DFT results

formula & system & functional & remark & mean linear lattice strain if the cell were freed [%] & linear lattice strain per dopant density [Å³] & computed change in the band gap from the dopants' lattice strain alone [eV] \\
\hline
AlAs (F-43m) with Si replacing 3.12% of the Al atoms (6.8×10²⁰ cm⁻³) & neutral dopants arranged periodically, cell fixed to the undoped r2SCAN cell & r²SCAN & not checked against measurements & -0.120 & -1.75 & -0.005 \\